Formula; Symmetry; Method; Result; lab value
trigonal bismuth monotelluride; No. 164; vdW-DF-cx; "density 8.24 g/cm³; energy above competing phases 4 meV/atom; states at Fermi level 0.02 per eV per atom"; density = 8.23 g/cm³ (tsumoite, calculated from X-ray cell)
cubic Bi₁₂Pd₄Sr; No. 204; r²SCAN+rVV10; "density 10.34 g/cm³; energy above competing phases 17 meV/atom; cohesive energy 3.23 eV/atom; states at Fermi level 0.52 per eV per atom"; -
ZrCd; P4/mmm; DFT-r2SCAN; "density 7.84 g/cm³; energy above competing phases -6 meV/atom; cohesive energy 3.53 eV/atom; states at Fermi level 0.58 per eV per atom"; -
rhombohedral Zn₇Hf₆; No. 166; DFT-r2SCAN; "density 11.30 g/cm³; energy above competing phases -1 meV/atom; cohesive energy 3.98 eV/atom; states at Fermi level 0.49 per eV per atom"; -
monoclinic Ga₄HgAs₄S; No. 8; DFT-r2SCAN; "density 5.77 g/cm³; energy above competing phases 12 meV/atom; cohesive energy 3.04 eV/atom"; -
Hg5TeSe4; P3m1; DFT-PBEsol; "density 8.02 g/cm³; energy above competing phases 16 meV/atom; states at Fermi level 0.04 per eV per atom"; -
rhombohedral GaCdSbTe; No. 160; r²SCAN+rVV10; "density 5.72 g/cm³; energy above competing phases 42 meV/atom; cohesive energy 2.73 eV/atom"; -
trigonal Al₅Co₆Fe; No. 164; DFT-r2SCAN; "density 6.64 g/cm³; energy above competing phases 20 meV/atom; cohesive energy 4.71 eV/atom; states at Fermi level 0.35 per eV per atom"; -
orthorhombic lutetium tungstate; No. 60; DFT-r2SCAN; "density 5.29 g/cm³; energy above competing phases -5 meV/atom; cohesive energy 6.75 eV/atom"; -
Mg2Ni3Si; R-3m; DFT-r2SCAN; "density 5.41 g/cm³; energy above competing phases -35 meV/atom; cohesive energy 4.12 eV/atom; states at Fermi level 0.37 per eV per atom"; -
Ti2SnO6; P-31m; DFT-r2SCAN; "density 5.33 g/cm³; energy above competing phases 45 meV/atom; cohesive energy 6.09 eV/atom"; -
orthorhombic CuPtCa; No. 74; DFT-PBEsol; "density 9.67 g/cm³; energy above competing phases -33 meV/atom; states at Fermi level 0.27 per eV per atom"; -
orthorhombic Ru₂Mg₃O₇; No. 36; DFT-r2SCAN; "density 5.21 g/cm³; energy above competing phases 83 meV/atom; cohesive energy 5.13 eV/atom"; -
Zr3TaSe8; P-3m1; r²SCAN+D4; "density 6.02 g/cm³; energy above competing phases 30 meV/atom; states at Fermi level 0.41 per eV per atom"; -
triclinic CuSi₈As₈S₇; No. 1; r²SCAN+rVV10; "density 3.48 g/cm³; energy above competing phases 152 meV/atom; cohesive energy 3.93 eV/atom; states at Fermi level 0.09 per eV per atom"; -
orthorhombic FeYB₂; No. 62; DFT-r2SCAN; "density 5.84 g/cm³; energy above competing phases 52 meV/atom; cohesive energy 5.70 eV/atom; states at Fermi level 0.27 per eV per atom"; -
orthorhombic diiron carbide; No. 58; DFT-r2SCAN; "density 7.24 g/cm³; energy above competing phases 199 meV/atom; cohesive energy 5.45 eV/atom; states at Fermi level 0.53 per eV per atom"; Fe2C (phase not stated): density = 7.16 g/cm³ (X-ray density)
MgZn4S5; P3m1; r²SCAN+rVV10; "density 3.71 g/cm³; energy above competing phases 24 meV/atom; cohesive energy 3.49 eV/atom"; -
orthorhombic PbAg₂GeSe₄; No. 23; r²SCAN+rVV10; "density 6.79 g/cm³; energy above competing phases 21 meV/atom; cohesive energy 3.36 eV/atom"; -
tetragonal HgCu₂O₄; No. 88; r²SCAN+rVV10; "density 8.50 g/cm³; energy above competing phases -12 meV/atom; cohesive energy 3.53 eV/atom"; -
tetragonal Ti₆C₂O; No. 136; DFT-r2SCAN; "density 4.73 g/cm³; energy above competing phases 4 meV/atom; cohesive energy 6.31 eV/atom; states at Fermi level 0.50 per eV per atom"; -
cubic Pd₂₄RhCo₇; No. 221; DFT-r2SCAN; "density 11.12 g/cm³; energy above competing phases 29 meV/atom; cohesive energy 4.27 eV/atom; states at Fermi level 0.76 per eV per atom"; -
triclinic Cu₅Pd₄Ge; No. 2; DFT-r2SCAN; "density 10.29 g/cm³; energy above competing phases 28 meV/atom; cohesive energy 4.18 eV/atom; states at Fermi level 0.27 per eV per atom"; -
rhombohedral Sr₆CaZrB₆O₁₈; No. 148; DFT-r2SCAN; "density 4.11 g/cm³; energy above competing phases -2 meV/atom; cohesive energy 6.47 eV/atom"; -
PbSb2O6-type calcium metaantimonate; No. 162; r²SCAN+rVV10; "density 5.31 g/cm³; cohesive energy 4.90 eV/atom"; -
Ta7V6; R-3m; DFT-PBEsol; "density 12.81 g/cm³; energy above competing phases 41 meV/atom; states at Fermi level 1.23 per eV per atom"; -
trigonal IrSc₂O₆; No. 150; DFT-r2SCAN; "density 5.97 g/cm³; energy above competing phases 25 meV/atom; cohesive energy 6.02 eV/atom"; -
Ge3Se4; C2/m; r²SCAN+rVV10; "density 5.60 g/cm³; energy above competing phases 107 meV/atom; cohesive energy 3.45 eV/atom; states at Fermi level 0.32 per eV per atom"; -
Hf6Os7Al16; Fm-3m; DFT-PBEsol; "density 10.29 g/cm³; energy above competing phases 42 meV/atom; states at Fermi level 0.54 per eV per atom"; -
tetragonal BeHgS₂; No. 122; r²SCAN+rVV10; "density 5.99 g/cm³; energy above competing phases 41 meV/atom; cohesive energy 3.39 eV/atom"; -
monoclinic Cd₂Ca₂P₃; No. 12; DFT-r2SCAN; "density 4.23 g/cm³; energy above competing phases 28 meV/atom; cohesive energy 3.21 eV/atom"; -
NbCu; Cmcm; r²SCAN+rVV10; "density 8.85 g/cm³; energy above competing phases 80 meV/atom; cohesive energy 5.39 eV/atom; states at Fermi level 0.62 per eV per atom"; -